Computed values

DFT (r2SCAN) gives hcp-Ru STGB (11-23)[1-100] with C solute (solute coverage of one atom per 0.83 nm²) (remark: this method missed its lab check) an energy change on moving the solute from an interstitial site in bulk Ru to the most stable segregation site of -1.21 eV.